Formula; System; Method; Remark; Result
Cu(111) in contact with Li2CO3(001); -; r2SCAN+rVV10; -; interfacial separation 2.56 angstrom
ErGa3/3C-SiC(001); -; r2SCAN with HSE06 band edges; "this method failed its lab check; 4f levels left out"; "φ_Bn 0.49 eV; φ_Bp 1.74 eV"
Cmc21 Ge2ON2(110) on Pnma LaRhO3(110); -; r2SCAN+rVV10; -; "separation work 2.30 J/m^2; shortest interfacial contact distance 1.80 angstrom; interface dipole Δ 2.44 eV"
WS2 monolayer with a Nb0.8Ti0.2O2.4 overlayer; -; dielectric-dependent PBE0; "a learned potential made the glass; this method failed its lab check"; calculated insulator bandgap E_g 5.295 eV
ScB12 on AlN(000-1); -; DFT (r2SCAN); -; interface energy E_int 1.60 J/m^2
C(0001) (P63/mmc) grown on AgCd2GaS4(100) (Pmn21); -; r2SCAN+rVV10; this method failed a lab check: work of separation; separation work 0.24 J/m^2
Pd(110) (Fm-3m) grown on GaP(110) (F-43m); -; r2SCAN+rVV10; -; "shortest interfacial contact distance 2.23 angstrom; interface dipole Δ 0.02 eV"
film of PtGe2(110) (Pnnm) on MoS2(0001) (P63/mmc); -; r2SCAN+rVV10 with HSE06 band edges; this method failed a lab check: a barrier's change between two metals on one substrate; "φ_Bn 0.49 eV; φ_Bp 0.96 eV"
Rh(111) on Ti-ended PbTiO3(100) (tetragonal perovskite structure); -; r2SCAN+rVV10; -; interfacial separation 2.02 angstrom
SnP3/Si(111); -; DFT (r2SCAN); -; interface energy E_int 0.40 J/m^2
film of crystalline TaWN2 on HfSiO4; -; DFT (r2SCAN); "a learned potential made the glass; this method failed its lab check"; metal gate effective work function 4.828 eV
amorphous SiO2/largely crystalline HfO2 with a mixed oxide layer of 50% Dy and 50% La at 3.6×10¹⁴ cations/cm²; -; r2SCAN with HSE06's opening; "a learned potential made the glass; this method failed its lab check; 4f levels left out"; calculated slab band gap 5.073 eV
amorphous Mg1O0.73N0.18 on GaN; -; DFT (r2SCAN); a learned potential made the glass; "density of the dielectric 2.819 g cm⁻³; optical permittivity of the dielectric 3.378"
amorphous-SiO2/mostly crystalline HfO2 interface with an oxide layer of Cs and Pb in a 75:25 ratio; -; r2SCAN with HSE06's opening; a learned potential made the glass; calculated slab band gap 3.667 eV
Sn/SiGe(110); -; DFT (r2SCAN); -; interface energy E_int 0.56 J/m^2
film of crystalline Ni3Ru on Al2O3; -; r2SCAN with HSE06 band edges; "a learned potential made the glass; doubtful"; φ_Bp 3.517 eV
HfW2(110) (Fd-3m) grown on FeP2(010) (Pnnm); -; r2SCAN+rVV10; -; "shortest interfacial contact distance 2.30 angstrom; interface dipole Δ -0.98 eV"
MoSe2 monolayer with an Al0.8Hf0.2O1.6 overlayer; -; dielectric-dependent PBE0; "a learned potential made the glass; this method failed its lab check"; calculated insulator bandgap E_g 7.077 eV
P4/mcc TaTe4(100) on F-43m GaAs(110); -; r2SCAN+rVV10; -; "shortest interfacial contact distance 2.68 angstrom; interface dipole Δ 0.39 eV"
LaMg(110) (Pm-3m) grown on BaGeF6(11-20) (R-3m); -; r2SCAN+rVV10; -; "shortest interfacial contact distance 2.26 angstrom; interface dipole Δ 0.67 eV"
film of crystalline HfVN2 on Al2O3, with 7 interfacial O atoms per nm²; -; DFT (r2SCAN); a learned potential made the glass; vacuum work function of the separated metal slab 5.582 eV
YNi3/Si(001); -; DFT (r2SCAN); -; interface energy E_int -0.08 J/m^2
GaN with an Al0.8B0.2O1.5 overlayer; -; dielectric-dependent PBE0; a learned potential made the glass; calculated insulator bandgap E_g 7.681 eV
Sb substituting for As or P at the In0.5Ga0.5P/GaAs(001) interface; impurity sheet density 1.56×10¹⁴ cm⁻²; DFT (r2SCAN); -; "segregation energy from bulk GaAs 0.00 eV; segregation energy from bulk In0.5Ga0.5P -0.14 eV; impurity transfer energy from bulk GaAs to bulk In0.5Ga0.5P 0.13 eV; band offset shift (In0.5Ga0.5P − GaAs) 0.00 eV"